Computed values

Calculations on an atomically thin sheet of In2SbAsSe3Te3 with PBEsol yield an E_form of -0.19 eV/atom.
With SevenNet-l3i5 (machine-learned potential), we obtain for Al2AsSb (space group P-4m2) (-3% uniaxial strain along [100], other dimensions held) a strain energy of 7.128 meV/atom and a uniaxial stress (tension positive) of -2.893 GPa.
With MACE-MPA-0 (machine-learned potential), we obtain for Zn4S3Te (space group No. 8) (6 GPa) a volume per atom of 20.7 Å3/atom.
With PBE0@PBE, we obtain for ZrPtS4 (space group No. 10) (+3% axial strain in the [001] direction) a computed band gap of 1.83 eV.